Simulation summary

AlHf3N [Cmcm] / Eliashberg theory (on r2SCAN's linear response, with PBEsol's spin-orbit correction) / electron–phonon coupling constant times mean square phonon energy (r2SCAN, including any spin–orbit correction): 286 meV² / r2SCAN logarithmically averaged phonon energy ħω_log, with the spin-orbit coupling correction if any: 18.4 meV
Rh4Si3Sr [P21/m] / r²SCAN / phonon-limited resistivity at 300 K along the most conductive direction (r2SCAN): 23.22 μΩ-cm / resistivity ratio of the least conductive to the most conductive direction at the r2SCAN level: 3.66 / phonon-limited resistivity at 77 K from the Ziman formula (r2SCAN): 4.44 μΩ-cm / phonon-limited (1/ρ)(dρ/dT) at T = 300 K from r2SCAN: 0.379 % per K / τ_Drude (300 K, r2SCAN): 15.9 fs / intraband plasma energy at the r2SCAN level: 3.07 eV